The reaction GeH4(g) → GeH3* + H* (dissociative adsorption) at the two atoms of one dimer (bare Si and bare Si) on clean Si0.5Ge0.5(001)-(2×1) surface of a layer commensurate with the silicon lattice (−2.0% in-plane strain) (slab model with a 2.36 nm² lateral cell) was studied in transition-state theory on rev-vdW-DF2//r2SCAN+rVV10 (remark: r2SCAN+rVV10 missed its lab check on barriers; one random arrangement of the alloy), where its log10 of the rate of crossing the barrier in s⁻¹ (from the gas at 1 Torr, per free site, 400 °C) equals 1.7, its log10 of the rate of crossing the barrier in s⁻¹ (from the gas at 1 Torr, per free site, 600 °C) equals 2.0, its log10 of the rate of crossing the barrier in s⁻¹ (from the gas at 1 Torr, per free site, 800 °C) equals 2.3, its log10 of the rate of crossing the barrier in s⁻¹ (from the gas at 1 Torr, per free site, 1000 °C) equals 2.5, its log10 of the rate constant of crossing the barrier in s⁻¹ (from the adsorbed state, 400 °C) equals 8.4 and its log10 of the rate constant of crossing the barrier in s⁻¹ (from the adsorbed state, 600 °C) equals 9.3. The reaction H(g) + Cl* → HCl(g) (abstraction by a radical) at a surface Si atom on (111) face of silicon capped with chlorine atoms (slab model with a 1.15 nm² lateral cell) was studied in transition-state theory on HSE06-D3(BJ)//r2SCAN+rVV10 (remark: r2SCAN+rVV10 missed its lab check on barriers), where its log10 of the rate of crossing the barrier in s⁻¹ (from the gas at 1 Torr, per free site, 400 °C) equals 3.5, its log10 of the rate of crossing the barrier in s⁻¹ (from the gas at 1 Torr, per free site, 600 °C) equals 4.2, its log10 of the rate of crossing the barrier in s⁻¹ (from the gas at 1 Torr, per free site, 800 °C) equals 4.6 and its log10 of the rate of crossing the barrier in s⁻¹ (from the gas at 1 Torr, per free site, 1000 °C) equals 4.8. Within transition-state theory on RPBE//r2SCAN+rVV10, the etch step NF3(g) → 2 F (each on 1 Hf) + NF (on 1 O) (NF3 breaking its N-F bond) on adsorbate-free amorphous HfO2 (periodic surface cell, 1.19 nm² in area) (remark: not checked against measurements; one patch of a glass that a learned potential made) is found to have a log10 of the rate of crossing the barrier in s⁻¹ (from the gas at 1 Torr, per free site, 25 °C) of -3.3, a log10 of the rate of crossing the barrier in s⁻¹ (from the gas at 1 Torr, per free site, 250 °C) of -1.2 and a log10 of the rate of crossing the barrier in s⁻¹ (from the gas at 1 Torr, per free site, 600 °C) of 0.1. Within transition-state theory on rev-vdW-DF2//r2SCAN+rVV10, the reaction AlCl3(g) + H* → AlCl2* + HCl(g) (exchange with a surface group; the molecule's Cl atom bonds to the surface group's H atom, and the rest of the molecule stays on the surface) at a surface Ga atom on H-covered GaN(0001) (H on three top atoms in four, 1.05 nm² cell) (remark: not checked against measurements; the products lie above the transition state) is found to have a log10 of the rate of crossing the barrier in s⁻¹ (from the gas at 1 Torr, per free site, 700 °C) of 3.3, a log10 of the rate of crossing the barrier in s⁻¹ (from the gas at 1 Torr, per free site, 900 °C) of 3.0, a log10 of the rate of crossing the barrier in s⁻¹ (from the gas at 1 Torr, per free site, 1100 °C) of 2.7, a log10 of the rate constant of crossing the barrier in s⁻¹ (from an intermediate, 700 °C) of 7.0, a log10 of the rate constant of crossing the barrier in s⁻¹ (from an intermediate, 900 °C) of 8.0 and a log10 of the rate constant of crossing the barrier in s⁻¹ (from an intermediate, 1100 °C) of 8.7. Within transition-state theory on HSE06-D3(BJ)//r2SCAN+rVV10, the etch step (*O)SiCl3 + HF(g) → *OH + SiCl3F(g) (HF breaking the last Si-O back bond; once the site has reacted with 2 HCl) on amorphous SiO2 with 4.1 OH per nm² (at the Si that starts bonded to O at 1.61, Cl at 2.01, Cl at 2.03 and Cl at 2.04 Å, whose 1.61 Å bond breaks, 1.45 nm² cell) (remark: r2SCAN+rVV10 missed its lab check on barriers; one patch of a glass that a learned potential made; one site of one small amorphous model; the surface is metastable, as it has a lower form) is found to have a log10 of the rate of crossing the barrier in s⁻¹ (from the gas at 1 Torr, per free site, 25 °C) of -12.2, a log10 of the rate of crossing the barrier in s⁻¹ (from the gas at 1 Torr, per free site, 250 °C) of -6.0, a log10 of the rate of crossing the barrier in s⁻¹ (from the gas at 1 Torr, per free site, 600 °C) of -2.6, a log10 of the rate constant of crossing the barrier in s⁻¹ (from the adsorbed state, 25 °C) of -11.7, a log10 of the rate constant of crossing the barrier in s⁻¹ (from the adsorbed state, 250 °C) of -1.4 and a log10 of the rate constant of crossing the barrier in s⁻¹ (from the adsorbed state, 600 °C) of 4.1. The etch step (*N)2(*NH)SiH + H2O(g) → (*N)2SiH(OH)···*NH2 (H2O adding across the Si-N back bond (to *NH)) on β-Si3N4(0001) with 6.0 NH2 and 6.0 NH per nm² (1.50 nm² cell) was studied in transition-state theory on rev-vdW-DF2//r2SCAN+rVV10 (remark: r2SCAN+rVV10 missed its lab check on barriers), where its log10 of the rate of crossing the barrier in s⁻¹ (from the gas at 1 Torr, per free site, 25 °C) equals -16.4, its log10 of the rate of crossing the barrier in s⁻¹ (from the gas at 1 Torr, per free site, 250 °C) equals -8.6, its log10 of the rate of crossing the barrier in s⁻¹ (from the gas at 1 Torr, per free site, 600 °C) equals -4.3, its log10 of the rate constant of crossing the barrier in s⁻¹ (from the adsorbed state, 25 °C) equals -12.0, its log10 of the rate constant of crossing the barrier in s⁻¹ (from the adsorbed state, 250 °C) equals -1.8 and its log10 of the rate constant of crossing the barrier in s⁻¹ (from the adsorbed state, 600 °C) equals 3.5. The reaction H(g) + CH3* → CH4(g) (abstraction by a radical) at a surface Si atom on otherwise hydrogen-covered 4H-SiC(0001) (H bonded to a neighbouring Si, A = 0.98 nm² per cell) was studied in transition-state theory on HSE06-D3(BJ)//r2SCAN+rVV10 with a ωB97M-V cluster correction (remark: r2SCAN+rVV10 missed its lab check on barriers), where its log10 of the rate of crossing the barrier in s⁻¹ (from the gas at 1 Torr, per free site, 1100 °C) equals 1.4, its log10 of the rate of crossing the barrier in s⁻¹ (from the gas at 1 Torr, per free site, 1350 °C) equals 2.1 and its log10 of the rate of crossing the barrier in s⁻¹ (from the gas at 1 Torr, per free site, 1600 °C) equals 2.7. Within transition-state theory on rev-vdW-DF2//r2SCAN+rVV10, the etch step *NH + HF(g) → F (on 1 Ti) + *NH-H (HF splitting its H-F bond; once the site has reacted with 1 HF) on bare TiN(100) (1.16 nm² cell) (remark: not checked against measurements; a barrierless path may exist; a higher saddle may lie on the way) is found to have a log10 of the rate of crossing the barrier in s⁻¹ (from the gas at 1 Torr, per free site, 250 °C) of 3.8, a log10 of the rate of crossing the barrier in s⁻¹ (from the gas at 1 Torr, per free site, 600 °C) of 3.4, a log10 of the rate constant of crossing the barrier in s⁻¹ (from the adsorbed state, 25 °C) of -3.1, a log10 of the rate constant of crossing the barrier in s⁻¹ (from the adsorbed state, 250 °C) of 3.9 and a log10 of the rate constant of crossing the barrier in s⁻¹ (from the adsorbed state, 600 °C) of 7.7. Within transition-state theory on r2SCAN+rVV10, the etch step (*Ge)2(*GeCl)GeCl + H2O(g) → (*Ge)2(*GeCl)Ge(OH) + HCl(g) (H2O replacing Cl) on Ge(100)(2×1) with two Cl atoms per dimer (one on each Ge) (simulation box with 1.28 nm² in-plane area) (remark: this method missed its lab check on barriers; the products lie above the transition state) is found to have a log10 of the rate of crossing the barrier in s⁻¹ (from the gas at 1 Torr, per free site, 25 °C) of -3.6, a log10 of the rate of crossing the barrier in s⁻¹ (from the gas at 1 Torr, per free site, 250 °C) of -1.3, a log10 of the rate of crossing the barrier in s⁻¹ (from the gas at 1 Torr, per free site, 600 °C) of 0.0, a log10 of the rate constant of crossing the barrier in s⁻¹ (from the adsorbed state, 25 °C) of -2.4, a log10 of the rate constant of crossing the barrier in s⁻¹ (from the adsorbed state, 250 °C) of 3.7 and a log10 of the rate constant of crossing the barrier in s⁻¹ (from the adsorbed state, 600 °C) of 7.0. The reaction Si2H6(g) → Si2H5* + H* (dissociative adsorption) at the two atoms of one dimer (bare Si and bare Si) on clean Si(001)-2×1, with one P atom in the nearest like top site that isn't bonded to the site (2.36 nm² cell) was studied in transition-state theory on HSE06-D3(BJ)//r2SCAN+rVV10 (remark: r2SCAN+rVV10 missed its lab check on barriers), where its log10 of the rate of crossing the barrier in s⁻¹ (from the gas at 1 Torr, per free site, 600 °C) equals 4.2, its log10 of the rate of crossing the barrier in s⁻¹ (from the gas at 1 Torr, per free site, 800 °C) equals 3.7, its log10 of the rate of crossing the barrier in s⁻¹ (from the gas at 1 Torr, per free site, 1000 °C) equals 3.4, its log10 of the rate constant of crossing the barrier in s⁻¹ (from the adsorbed state, 400 °C) equals 9.7, its log10 of the rate constant of crossing the barrier in s⁻¹ (from the adsorbed state, 600 °C) equals 10.1 and its log10 of the rate constant of crossing the barrier in s⁻¹ (from the adsorbed state, 800 °C) equals 10.4. The reaction SiH2Cl2(g) → SiH2Cl* + Cl* (dissociative adsorption; SiH2Cl goes to the Si atom and Cl to the Ga atom) at the two atoms of one dimer (bare Si and bare Ga) on otherwise H-saturated Si(001)(2×1) (slab model with a 2.36 nm² lateral cell) was studied in transition-state theory on HSE06-D3(BJ)//r2SCAN+rVV10 (remark: r2SCAN+rVV10 missed its lab check on barriers), where its log10 of the rate of crossing the barrier in s⁻¹ (from the gas at 1 Torr, per free site, 400 °C) equals 1.9, its log10 of the rate of crossing the barrier in s⁻¹ (from the gas at 1 Torr, per free site, 600 °C) equals 1.9, its log10 of the rate of crossing the barrier in s⁻¹ (from the gas at 1 Torr, per free site, 800 °C) equals 1.9, its log10 of the rate of crossing the barrier in s⁻¹ (from the gas at 1 Torr, per free site, 1000 °C) equals 2.0, its log10 of the rate constant of crossing the barrier in s⁻¹ (from the adsorbed state, 400 °C) equals 8.8 and its log10 of the rate constant of crossing the barrier in s⁻¹ (from the adsorbed state, 600 °C) equals 9.6. The etch step NF3(g) → F (on 1 Ti) + NF2 (on 1 Ti) (NF3 breaking its N-F bond) on TiC (100) surface, no adsorbates (periodic surface cell, 1.21 nm² in area) was studied in transition-state theory on rev-vdW-DF2//r2SCAN+rVV10 (remark: not checked against measurements; a structure isn't fully relaxed; the path was followed in a higher electronic state), where its log10 of the rate of crossing the barrier in s⁻¹ (from the gas at 1 Torr, per free site, 250 °C) equals 4.1, its log10 of the rate of crossing the barrier in s⁻¹ (from the gas at 1 Torr, per free site, 600 °C) equals 3.8 and its log10 of the rate constant of crossing the barrier in s⁻¹ (from the adsorbed state, 25 °C) equals 11.6. The ligand transfer F* + BCl3 → Cl* + BFCl2, which hands Cl to a top In atom (originally bonded to 6 F; already with 1 Cl in place of as many F) on (01-12) facet of InF3 (periodic surface cell, 1.17 nm² in area) was studied in transition-state theory on RPBE//r2SCAN+rVV10 (remark: r2SCAN+rVV10 missed its lab check on barriers), where its log10 of the rate of crossing the barrier in s⁻¹ (from the gas at 1 Torr, per free site, 250 °C) equals -9.4, its log10 of the rate of crossing the barrier in s⁻¹ (from the gas at 1 Torr, per free site, 350 °C) equals -7.7, its log10 of the rate constant of crossing the barrier in s⁻¹ (from the adsorbed state, 150 °C) equals -2.3, its log10 of the rate constant of crossing the barrier in s⁻¹ (from the adsorbed state, 250 °C) equals 0.6 and its log10 of the rate constant of crossing the barrier in s⁻¹ (from the adsorbed state, 350 °C) equals 2.5. Within transition-state theory on RPBE//r2SCAN+rVV10, the reaction GaCH3(g) + H* → GaH(CH3)* (insertion in a surface bond) at a surface Al atom on AlN(0001):H (75% H coverage of the top-layer atoms, lateral cell area 1.00 nm²) (remark: not checked against measurements; the saddle may be that of another motion) is found to have a log10 of the rate of crossing the barrier in s⁻¹ (from the gas at 1 Torr, per free site, 1600 °C) of 3.2, a log10 of the rate constant of crossing the barrier in s⁻¹ (from the adsorbed state, 1100 °C) of 7.7, a log10 of the rate constant of crossing the barrier in s⁻¹ (from the adsorbed state, 1350 °C) of 8.5 and a log10 of the rate constant of crossing the barrier in s⁻¹ (from the adsorbed state, 1600 °C) of 9.1. The ligand transfer F* + SiHCl(CH3)2 → H* + SiFCl(CH3)2, which hands H to a top Zn atom (originally bonded to 4 F and 1 O) on fluorinated wurtzite ZnO(10-10), with 11.9 F per nm² (1.34 nm² cell) was studied in transition-state theory on rev-vdW-DF2//r2SCAN+rVV10 (remark: r2SCAN+rVV10 missed its lab check on barriers; other bonds change too; the surface is metastable, as it has a lower form), where its log10 of the rate of crossing the barrier in s⁻¹ (from the gas at 1 Torr, per free site, 150 °C) equals -1.9, its log10 of the rate of crossing the barrier in s⁻¹ (from the gas at 1 Torr, per free site, 250 °C) equals -1.4, its log10 of the rate of crossing the barrier in s⁻¹ (from the gas at 1 Torr, per free site, 350 °C) equals -1.1, its log10 of the rate constant of crossing the barrier in s⁻¹ (from the adsorbed state, 150 °C) equals 5.7, its log10 of the rate constant of crossing the barrier in s⁻¹ (from the adsorbed state, 250 °C) equals 7.0 and its log10 of the rate constant of crossing the barrier in s⁻¹ (from the adsorbed state, 350 °C) equals 7.9. Within transition-state theory on r2SCAN+rVV10, the etch step HF(g) → F (on 3 Pd) + H (on 3 Pd) (HF breaking its H-F bond) on uncovered Pd(111) surface (periodic surface cell, 1.05 nm² in area) (remark: not checked against measurements; r2SCAN+rVV10's magnetism here may be an artefact) is found to have a log10 of the rate of crossing the barrier in s⁻¹ (from the gas at 1 Torr, per free site, 25 °C) of -3.7, a log10 of the rate of crossing the barrier in s⁻¹ (from the gas at 1 Torr, per free site, 250 °C) of -0.7, a log10 of the rate of crossing the barrier in s⁻¹ (from the gas at 1 Torr, per free site, 600 °C) of 1.1, a log10 of the rate constant of crossing the barrier in s⁻¹ (from the adsorbed state, 25 °C) of 0.0, a log10 of the rate constant of crossing the barrier in s⁻¹ (from the adsorbed state, 250 °C) of 4.9 and a log10 of the rate constant of crossing the barrier in s⁻¹ (from the adsorbed state, 600 °C) of 7.5.